Q: What does r2SCAN+rVV10 give for Fr₄USe₅ (space group I4, tetragonal)?
A: The volume is 41.2 Å³ per atom.

Q: What does r2SCAN+U+rVV10 give for CsSrMnCl₆ (space group C2, monoclinic)?
A: The volume is 33.8 Å³ per atom.